Computed values

DFT (r2SCAN) predicts that KNa3FeH6 (R-3m) has an E_form of -0.20 eV/atom. DD-r2SCANH with spin-orbit coupling gives LaYAl2O6 (P21/c) an excess of the smallest direct bandgap over the fundamental bandgap at the DD-r2SCANH level of 0.00 eV. DFT (r2SCAN) gives orthorhombic CsNaPd4Ge4 (Pmc21, no. 26) a magnetization M of 0.00 Bohr magnetons per atom. r2SCAN+rVV10 gives hexagonal TlScS2 (P63/mmc, no. 194) a D_calc of 5.71 g/cc and a crystal binding energy relative to isolated atoms of 4.79 eV/atom. DFT (PBE) gives LiPt2Ga (Fm-3m) an E_form of -0.71 eV/atom. HSE (33% exact exchange) defect energies in mass action predicts that GaAs grown at 900 °C with anion share 0.65, incorporating 45% AlAs and 10^19 beryllium atoms per cm³ (remark: in holes, at the solubility limit) has a log10 of the doping limit per cubic centimeter of 19.70. r2SCAN+rVV10 predicts that the (1-10) triclinic NiSe2 surface (P-1, no. 2) (spin polarization neglected) has an electron work function of 5.23 eV. Our DFT code (PBEsol) predicts that Cu: the Cu(111) surface with 3 O and 3 H added, structure ca80a4 has an energy change from the start of -3.44 eV. r2SCAN+rVV10 gives cubic YIn3Te4 (Pm-3m, no. 221) an E_form of -0.71 eV/atom. DFT (r2SCAN) predicts that interstitial H in Er2ZrNi2 (R-3) (remark: 4f moments left out) has an interstitial hydrogen binding energy of 1.09 eV, an excess volume of the cell with one added H atom over the pristine cell of -1.4 Å3 and a ΔM_tot of the cell on adding one H atom of 0.00 μB. Quantum ESPRESSO (PBE, equivalent core) gives H–Si–NH–Si(O)–F dimers at −1% strain a ΔBE(N 1s) of -0.29 eV. Serenity (CCSD(T)-in-PBE projector embedding) predicts that AsH3 bound to a Ge homodimer on the silicon (100) surface has a binding energy for molecular adsorption of 0.743 eV, an Ea (H transfer) of 0.611 eV, a BE of the dissociated adsorbate of 2.60 eV and a dissociation exothermicity of 1.86 eV. VASP (PBE, half hole) gives H–Si(NH)–Si–F dimers at +0.5% strain a Si(2p) core-electron binding energy shift at the right atom of 0.87 eV. DFT (r2SCAN) predicts that the (0001) rhombohedral KTh4As5 surface (R-3m, no. 166) has an electron work function of 1.02 eV. DFT (r2SCAN) gives CoAs (P63/mmc) an E_form of -0.16 eV/atom. Experimentally, CoAs (Pnma) has a formation enthalpy of -56.9 kJ/mol. GW (G₀W₀@r2SCAN) gives Nd2GaAlO6 (P21/c) (remark: 4f levels left out) a computed bandgap of 6.88 eV. DFT (r2SCAN) predicts that Ba2IrPt (P-3m1) has an E_form of -0.52 eV/atom. r2SCAN, with faces that a learned potential relaxed and DFT didn't predicts that rhombohedral Gd2CBr (R-3m, no. 166) has an E_f (5 nm NP, from slabs relaxed by MLIP, not DFT) of -0.940 eV/atom. r2SCAN+rVV10 gives trigonal TlGeSbO6 (P312, no. 149) a magnetization M of 0.00 Bohr magnetons per atom. Our DFT code (PBEsol) predicts that InSe: monolayer InSe with 1 F and 2 O added, structure 8ac941 has an energy change from the start of 0.12 eV. DFT (r2SCAN) predicts that tetragonal Ba2Sb (I4/mmm, no. 139) has an E_form of -1.09 eV/atom. VASP (LDA) gives the Hg recoil in AlSb under −2% strain an Ed of 6.41 eV, an e-beam energy at the onset of atomic displacement of 416 keV, an activation energy Ea for return to the lattice site of 0.132 eV and a relaxation volume of the pair of -19.0 Å3. learned potential, on a structure that it relaxed and DFT didn't gives the (010) orthorhombic MoNiB surface (Cmcm, no. 63) a MLIP adsorption energy E_ads of C at the MLIP-relaxed geometry of 1.45 eV, a MLIP adsorption energy E_ads of O at the MLIP-relaxed geometry of -0.44 eV and a carbon adsorption energy minus oxygen adsorption energy with structures relaxed and evaluated by a machine-learning potential of 1.89 eV. DFT (r2SCAN) predicts that triclinic Li3MgTaO5 (P-1, no. 2) has a magnetization M of 0.00 Bohr magnetons per atom.